DFT results

Hf5C4O in C2/m, No. 12 was studied in r2SCAN, where its G equals 184 GPa and its E equals 440 GPa.
Within r2SCAN, the (10-14) surface of ScNbNi2Sn2 in R3m (no spin) (remark: may be polar) is found to have a surface energy σ of 1.9 J m-2.